a-GaZnO (Ga:Zn = 5:1), H on metal at an O vacancy holding one H (charge -1; with two electrons trapped on metals) by HSE06 on r2SCAN geometries (remark: such values missed their lab check, which had only other elements; a learned potential made the glass; most sites are probably less stable than at charge +1) => magnitude of the ²H NQCC C_Q, 6-site average 0.095 MHz, smallest ²H NMR quadrupolar coupling magnitude C_Q in a set of 6 sites 0.067 MHz, maximum magnitude of the ²H quadrupolar coupling constant C_Q over 6 sites 0.111 MHz, 1σ spread in the magnitude of C_Q(²H) across 6 sites 0.018 MHz